Pd5In (Cmmm) by DFT (PBEsol) -> elastic Debye temperature 291.6 K
cubic BaFeO3, -1.2% biaxial strain parallel to (111) by r2SCAN meta-GGA (remark: without LO-TO splitting) -> top optical phonon 470 cm⁻¹
TiCr2 (Fd-3m) by DFT (PBEsol) -> lowest optical phonon at the zone centre (negative if imaginary) 235.3 cm⁻¹
Ba2MgCdAu4Zn4 (C2/m) by DFT (PBEsol) -> density of states within about 0.4 eV of the Fermi level 0.438 states/eV per atom
K2Na2SeTe (P4mm) by DFT-LDA -> lowest optical phonon at the zone centre (negative if imaginary) 70.44 cm⁻¹
intermetallic Pd7Co (Fm-3m) by HSE06 hybrid DFT -> net moment 0.61 μB per atom
SnGe3S8 (C2) by DFT-LDA (remark: doubtful: it relaxed to a cell whose proportions differ from the given one's by over 8%) -> hole mass (harmonic mean over directions) 0.545 m_e, shear modulus (Hill average) 15.67 GPa, Young's modulus (Hill average) 39.19 GPa, highest zone-centre vibration of the computed cell 404.9 cm⁻¹, energy of mixing from GeS2 and SnS2 in the I-42d structure 0.618 meV/atom, Poisson's ratio (Hill average) 0.250
Cd2ScBiO6 (R3) by MACE-MPA-0 (machine-learned potential) -> shear modulus (Hill average) 55.48 GPa, Young's modulus (Hill average) 147.0 GPa, elastic constant C11 235.7 GPa, elastic constant C12 123.6 GPa, elastic constant C13 97.57 GPa, elastic constant C33 172.6 GPa